r2SCAN run on Ti2V2C3 in R3m, rhombohedral, +2% isotropic strain within the (0001) plane finished: lattice constant a = 3.070 Å, lattice constant c = 28.16 Å, density = 5.064 g/cm³, mean distance to the nearest neighbour = 2.066 Å, shortest distance from Ti to its first shell of neighbours = 2.076 Å, longest distance from Ti to its first shell of neighbours = 2.272 Å
RS-DDH run on C14H14N4O6 in P-1, at 4.5 GPa finished: computed smallest direct gap = 4.757 eV
r2SCAN run on TiVNi8 in Pmmm, orthorhombic finished: density of states within about 0.2 eV of the Fermi level = 1.315 states/eV per atom
HSE06+D3 run on LaFI2 in R3m, rhombohedral finished: computed smallest direct gap = 3.775 eV, hole mass (harmonic mean over directions) = 0.733 m_e
PBEsol run on Lu6MoO12 in R-3, on the lattice of Sc6MoO12 finished: bulk modulus = 262 GPa
TASK run on Cu6TaVTe8 in P-4m2, tetragonal, +1% isotropic strain within the (110) plane finished: computed smallest direct gap = 1.183 eV
LDA run on Mo8Cr in I4/mmm, +2% biaxial strain in the (001) plane finished: density of states within about 0.2 eV of the Fermi level = 0.689 states/eV per atom
LDA run on Sc2Co3In in P63/mmc, hexagonal finished: density of states within about 0.4 eV of the Fermi level = 1.238 states/eV per atom, spin polarisation near the Fermi level = -39.87 %, largest spin moment on one atom = 0.934 μB
PBEsol run on NaHgSe in C2/m, monoclinic finished: volume = 27.5 Å³/atom
HSE06+D3(BJ) run on C4H4TlI3N2 in P-1, triclinic, +1.5% axial strain in the [010] direction (remark: doubtful) finished: hole mass (harmonic mean over directions) = 2.411 m_e
r2SCAN+rVV10 run on PbSnS2 in Amm2 finished: hole mass (harmonic mean over directions) = 0.212 m_e
WC run on L12 VPd3, +0.5% isotropic strain within the (001) plane finished: net moment = 0.32 μB/atom
PET-MAD-S 1.6 (machine-learned potential) run on HfTaZr in Imma, orthorhombic (remark: without LO-TO splitting) finished: top optical phonon = 237 cm-1
MS0 run on Sc2HfIn in P4/mmm, tetragonal finished: energy of formation = -0.28 eV/atom
OFR2 run on RbPtO6I in P312 finished: computed band gap = 2.20 eV
MS1 run on rhombohedral LaAlO3 finished: energy of formation = -3.48 eV/atom; vs experimental value: formation enthalpy = -1801.6 kJ/mol (perovskite, 298 K)